First-principles data

According to r2SCAN+rVV10, the (100) 180° domain wall in orthorhombic Pca21 HfO2 (tetragonal pattern retained, polar layers in registry, εa = +3% and εb = 0% normal to the polar axis) (remark: not checked against measurements) has a γDW of 262 mJ/m², a wall-migration barrier for the entire wall advancing one step, each O staying in its own cation tetrahedron of 121.5 mJ/m², a lattice depinning field of a rigid domain wall at 0 K for the path keeping oxygen in its cation tetrahedron of 12 MV/cm, a polarization change across the domain wall, O staying in its cation tetrahedron of 94.1 μC cm⁻² and a dilatation normal to the domain wall of 6 pm.

At the r²SCAN level, the (100) 180° domain wall in orthorhombic Pca21 ZrO2 (tetragonal pattern retained, polar layers in registry, εa = 0% and εb = -3% normal to the polar axis) (remark: not checked against measurements) shows a γDW of 277.7 mJ/m², a wall-migration barrier for the entire wall advancing one step, each O staying in its own cation tetrahedron of 69.6 mJ/m² and a polarization change across the domain wall, O staying in its cation tetrahedron of 116.6 μC cm⁻².